| formula | space group | system | theory | remark | result |
|---|---|---|---|---|---|
| Ni₂AuSe₃ | P3̄m1 | point defect Pd_Ni (6-fold site), 1 in 12 | DFT-r2SCAN | - | DOS near E_F (about ±0.4 eV) 0.323 states/eV per atom |
| Hf₂ZrTiN₄ | P4/mmm | point defect B_N (next to 4 Hf and 2 Zr), 1 in 16 | r2SCAN+rVV10 | - | DOS near E_F (about ±0.4 eV) 0.373 states/eV per atom |
| PtNiAgAl₃ | P3m1 | point defect Agᵢ⁰, 24-atom cell | DFT-PBEsol | doubtful: a label or description may not fit the structure that was computed | DOS near E_F (about ±0.4 eV) 0.359 states/eV per atom |
| ZnGa3Al12 | P4/mmm | - | optPBE-vdW | - | DOS near E_F (about ±0.4 eV) 0.409 states/eV per atom |
| TaNb₂W₄Mo | Pmmm | point defect Vac_Mo⁰, 32-atom cell | HISS | - | DOS near E_F (about ±0.4 eV) 0.485 states/eV per atom |
| RuNiGaAl | Pmmm | point defect Ni_Al⁰, 32-atom cell | DFT-HSE06 | - | DOS near E_F (about ±0.4 eV) 0.206 states/eV per atom |
| Magnéli phase Ti₈O₁₅ | - | point defect N_O (site 14 of 15), 1 in 30 | AM05+SOC | - | DOS near E_F (about ±0.4 eV) 0.476 states/eV per atom; total magnetic moment per cell 1.452 Bohr magnetons; max. atomic spin moment m_s 0.242 Bohr magnetons; highest atom-resolved orbital moment m_L in absolute value 0.004 Bohr magnetons |
| Sc₆TaO₁₂ | R3̄ | - | DFT-HSE06 | - | DOS near E_F (about ±0.4 eV) 0.451 states/eV per atom |
| YCuZnAl₂ | I4mm | point defect Yᵢ⁰, 25-atom cell | TM | doubtful: the average over energy may be far from the value at the Fermi level itself, and can even change the other way | DOS near E_F (about ±0.4 eV) 0.380 states/eV per atom |
| CaNi₄Si₆ | I4̄2m | point defect Sn_Si (8-fold site), 1 in 18 | r2SCAN+SOC | - | DOS near E_F (about ±0.4 eV) 0.337 states/eV per atom |
| Rb2AcOsO6 | Fm-3m | Cl substituting for O, 4.17% Cl | DFT-r2SCAN | - | DOS near E_F (about ±0.4 eV) 0.525 states/eV per atom |
| HoCoIn5 | P4/mmm | - | TASK | - | DOS near E_F (about ±0.4 eV) 0.502 states/eV per atom; near-E_F spin polarization -35.84 %; max. atomic spin moment m_s 3.623 Bohr magnetons |
| Ti₄CSb₂P | P3̄m1 | point defect Vac_C⁰, 32-atom cell | DFT-r2SCAN | - | DOS near E_F (about ±0.4 eV) 0.624 states/eV per atom |
| PtGaSi | F4̄3m | point defect Pb_Si, 1 in 8 | r2SCAN+SOC | - | DOS near E_F (about ±0.4 eV) 0.298 states/eV per atom |
| ZrCoZn4 | Pmma | - | DFT-PBEsol | - | DOS near E_F (about ±0.4 eV) 0.503 states/eV per atom; Voigt–Reuss–Hill shear modulus 48.58 GPa; E_Hill 129.1 GPa; Poisson's ratio (Voigt–Reuss–Hill average) 0.328 |
| Rh | Fm-3m | Mg substituting for Rh, 1 in 27 | DFT-r2SCAN | - | DOS near E_F (about ±0.4 eV) 1.335 states/eV per atom |